DFT results

At the vdW-DF level, Li2FeO3 (C2/m, no. 12) (under biaxial strain of +1% in the (001) plane) (remark: doubtful: the average over energy may be far from the value at the Fermi level itself, and can even change the other way) shows a near-E_F spin polarization of -99.80 %.
At the PBEsol level, La2FeAlO6 (Fm-3m, no. 225) (remark: doubtful) shows a near-E_F spin polarization of -99.99 %.
According to PBEsol, Pd2CrNiO4 (P2/m) (remark: doubtful) has a near-E_F spin polarization of 59.10 % and a max. atomic spin moment m_s of 2.491 Bohr magnetons.
According to PBE, Ru4SiPd (P-6m2, no. 187) has a near-E_F spin polarization of 5.30 % and a max. atomic spin moment m_s of 0.748 Bohr magnetons.
According to PBEsol, CoAl (R-3m) (-1% biaxial strain in the (0001) plane) (remark: doubtful) has a near-E_F spin polarization of -18.08 %.
According to PBE, a sheet of VS2 has a near-E_F spin polarization of 0.73 % and a mean 2D Young's modulus of 92.43 N/m.
According to PBEsol, WVN2 (P4/mmm, no. 123) (remark: doubtful) has a near-E_F spin polarization of 15.97 % and a max. atomic spin moment m_s of 0.647 Bohr magnetons.
When unstrained FeCl2 (hexagonal, R-3m) is measured, the ordered moment is 4.4 μB (for Fe, neutron diffraction). According to PBE, FeCl2 (P42/mnm, no. 136) (under biaxial strain of -1.6% in the (001) plane) (remark: not the ground state) has a near-E_F spin polarization of -100 %, a max. atomic spin moment m_s of 3.490 Bohr magnetons and a mean in-plane normal stress in the tension-positive convention of -0.966 GPa.